Simulation summary

| compound | space group | functional | remark | net magnetization [Bohr magnetons per atom] |
|---|---|---|---|---|
| TlSe-type In0.5Ga0.5Te | - | r2SCAN+rVV10 | - | 0.0 |
| full-Heusler Fe2TiGe | - | r²SCAN | - | 0.0 |
| La2ZrO5 | C2/m, No. 12 | r²SCAN | - | 0.0 |
| Cu8Si | Fm-3m, No. 225 | r²SCAN | - | 0.0 |
| iron(III) selenide (Fe2Se3) | R-3c, No. 167 | r²SCAN | the magnetic order is undecided | 0.0 |
| ScGaHfO5 | Cc, No. 9 | r²SCAN | - | 0.0 |
| LiTaCo2B8 | Amm2 | r²SCAN | - | 0.0 |
| sulfur (S) | R-3, No. 148 | HSE06+D3 | - | 0.0 |
| LaNbS4 | Pnna, No. 52 | r2SCAN+rVV10 | - | 0.0 |
| CaAs2O6 | R3, No. 146 | r²SCAN | - | 0.0 |
| SrTcAs2 | Imm2, No. 44 | r²SCAN | the magnetic order is undecided | 0.2 |
| LiInPo2 | P-4m2, No. 115 | r²SCAN | - | 0.0 |
| Ba3SrO3 | P21/m, No. 11 | r²SCAN | the magnetic order is undecided | 0.0 |
| DyNiPtO4 | Pnma, No. 62 | r2SCAN+U | 4f moments left out; the magnetic order is undecided | 0.4 |
| Sr4Y4Mn2Fe3Zr3O24 | Cc | HSE06 | - | 0.0 |
| RbKAuBi | Pbcm, No. 57 | r2SCAN+rVV10 | - | 0.0 |
| ZnTiSb2O6 | Pc, No. 7 | r2SCAN+rVV10 | - | 0.0 |
| Fe2Au5As3 | P21/c, No. 14 | r2SCAN+rVV10 | the magnetic order is undecided | 0.0 |
| Cu4SnO4 | P42/nmc, No. 137 | r2SCAN+rVV10 | - | 0.0 |
| SrW5Si3 | P4mm, No. 99 | r²SCAN | - | 0.0 |
| TaNi4CuZn4 | R-3m, No. 166 | r²SCAN | - | 0.0 |
| Li3Co2Pt7Ga4 | P4/nmm, No. 129 | PBEsol | the magnetic order is undecided | 0.0 |
| Co5Pt | R32, No. 155 | r²SCAN | - | 1.6 |
| Ca3FeRhO6 | R-3c, No. 167 | r2SCAN+U | - | 0.0 |